DFT results

SnGe3 (P3m1) was studied in DFT (LDA), where its density of electronic states g(E) within roughly 0.2 eV on either side of the Fermi level equals 0.105 states/eV per atom. Within DFT (r2SCAN), ZrN (zirconium nitride) (P63/mmc, No. 194) (-1.5% biaxial strain in the (11-20) plane) is found to have a lattice strain perpendicular to the (11-20) planes of 0.854 %.